Calculated properties

According to PBEsol ΔSCF on r2SCAN+rVV10 geometries, a surface Mo atom (bonded to 10 Mo, and to O of the adsorbate; 0.1 Å above the adsorbate-free surface's top heavy atom) beside intact adsorbed H2O on clean Mo(110) surface (adsorption density 0.89 nm⁻²) (remark: at best metastable, as a reacted form is lower) has a core-level Mo 3d5/2 binding energy (from the Fermi level, calibrated to one measured line) of 227.87 eV and a core-level Mo 3d5/2 binding-energy shift (relative to the substrate's own line) of -0.03 eV.